formula  space group  functional  remark  E_mix (ref. MnCu3Te4 and MnFe3Te4, both P-43m) [meV/atom]
Cu2FeMnTe4  P-42m  r²SCAN  not the ground state; doubtful: the cell and its end members may not have kept one structure  -41.50